Al–Si–O glass (37.2 at.% Al, 2.4 at.% Si and 60.5 at.% O); r2SCAN meta-GGA (remark: a learned potential made the glass); dielectric constant κ (static) 8.95